Al2O3 on In-terminated InP(001), O atom (bonded to 1 Al at 1.75 Å and 2 In at 2.05 to 2.09 Å; 0.3 Å into the InP from the interface) in a stack
functional: PBEsol ΔSCF on HSE06 geometries
remark: atoms' shifts narrowly missed their lab check; one small model of the interface; includes this model's interface dipole
core-level O 1s binding-energy shift (relative to the mean line inside the amorphous Al2O3): -0.78 eV
initial-state part of the O 1s shift (relative to the mean line inside the amorphous Al2O3): 0.25 eV
final-state (screening) part of the O 1s shift (relative to the mean line inside the amorphous Al2O3): -1.03 eV

amorphous In-Ga oxide (In:Ga = 2:1), O atom (of a hydroxyl; neighbours Ga at 1.91 Å (which has 5 O), In at 2.32 Å (6 O); H at 0.973 Å; 0.97 Å from the defect) at interstitial H (charge +1; as a hydroxyl; nearest metals Ga at 2.4 Å, In at 2.7 Å, Ga at 2.8 Å, Ga at 3.0 Å and In at 3.2 Å)
functional: r²SCAN ΔSCF
remark: a learned potential made the glass; without the cell's charged background, about 0.2 eV higher per unit of positive charge
core-level O 1s binding-energy shift (relative to its element's mean in the defect-free film): 1.21 eV

InGaZnO4 in a low-density amorphous state at 5.24 g/cm³, O atom (neighbours Zn at 1.95 Å (which has 4 O), Zn at 1.98 Å (4 O), In at 2.09 Å (5 O), In at 2.24 Å (6 O)), defect-free, melt-quenched sample 6
functional: HSE06 ΔSCF on r²SCAN geometries
remark: not checked against measurements; a learned potential made the glass
core-level O 1s binding-energy shift (relative to its element's mean in the defect-free film): -0.24 eV

surface of dried amorphous SiO2, with exposed Si atoms under strain and 1.4 free OH per square nanometre, O atom (in CH3O3S; bonded to S; one of 2 alike) of reacted MeSO3H (split into CH3O3S (on Si) and H (on O)), 0.69 nm⁻² coverage
functional: r²SCAN ΔSCF on r²SCAN+rVV10 geometries
remark: not checked against measurements; one small patch, and a learned potential made the glass; the surface is metastable, as it has a lower form; other products may be lower
core-level O 1s binding-energy shift (relative to O bonded to S in gaseous MeSO3H): -0.17 eV
initial-state part of the O 1s shift (relative to O bonded to S in gaseous MeSO3H): 0.70 eV
final-state (screening) part of the O 1s shift (relative to O bonded to S in gaseous MeSO3H): -0.87 eV

bare hexagonal La2O3(0001), surface O atom (bonded to 4 La; 1.0 Å below the adsorbate-free surface's top heavy atom) beside the adsorbed product of the step Hf(NMe2)4 → Hf(NMe2)3* + NMe2*, coverage 0.83 per nm²
functional: HSE06 ΔSCF on r²SCAN+rVV10 geometries
remark: its lab check passed, but had no case like this; the substrate's O line converged slowly; the product may have lower forms; a little less sure, as it converged slowly
core-level O 1s binding-energy shift (relative to the substrate's own line): -0.15 eV

Al2O3-covered Al0.25Ga0.75N(0001), O atom (bonded to 3 Al at 1.78 to 1.86 Å; 5.3 Å from the defect's centre; 3.4 Å into the amorphous Al2O3 from the interface at the Ga face (0001) of Al0.25Ga0.75N) at an O vacancy (charge 0; 4.8 Å into the amorphous Al2O3 from the interface at the Ga face (0001) of Al0.25Ga0.75N) in a stack
functional: PBEsol ΔSCF on HSE06 geometries
remark: atoms' shifts narrowly missed their lab check; one small model of the interface; the glass has partly ordered; atoms move off their sites
core-level O 1s binding-energy shift (relative to the mean line inside the amorphous Al2O3 without the defect): -0.14 eV
initial-state part of the O 1s shift (relative to the mean line inside the amorphous Al2O3 without the defect): -0.15 eV
final-state (screening) part of the O 1s shift (relative to the mean line inside the amorphous Al2O3 without the defect): 0.01 eV

bixbyite In2O3 (space group Ia-3, #206), H-O pair (H_i–O_i), charge +1, atom: O with 1 O at 1.49 Å and 3 In at 2.16 to 2.25 Å, bonded to the defect's own O
functional: r²SCAN ΔSCF
remark: such values missed their lab check
core-level O 1s binding-energy shift (relative to the perfect crystal): 2.74 eV
initial-state part of the O 1s shift (relative to the perfect crystal): 2.37 eV
final-state (screening) part of the O 1s shift (relative to the perfect crystal): 0.37 eV

amorphous In-Ga-Zn oxide (In:Ga:Zn = 3:1:1), O atom (of a hydroxyl; neighbours Ga at 2.04 Å (which has 5 O), In at 2.28 Å (5 O), In at 2.34 Å (6 O); H at 0.979 Å; 0.98 Å from the defect) at interstitial H (charge +1; as a hydroxyl; nearest metals Ga at 2.5 Å, Zn at 2.6 Å, In at 2.7 Å, In at 2.9 Å and In at 3.1 Å)
functional: r²SCAN ΔSCF
remark: a learned potential made the glass; without the cell's charged background, about 0.2 eV higher per unit of positive charge
core-level O 1s binding-energy shift (relative to its element's mean in the defect-free film): 2.02 eV